With DFT-HSE06, we obtain for C adatom on free-standing monolayer 2H-WSe2 (remark: the same atoms are lower as another defect; such sites, shapes and spins missed their lab check) a vertical height of C above the outermost atomic layer of the monolayer, charge state +1 of 0.04 Å, a net Bader charge of C in the +1 charge state of -0.91 e, a net spin magnetic moment (q = 0) of 2 μ_B, a minimum C–Se distance for defect charge 0 of 1.93 Å, a net Bader charge of C in the 0 charge state of -0.90 e and a net spin magnetic moment (q = -1) of 1 μ_B.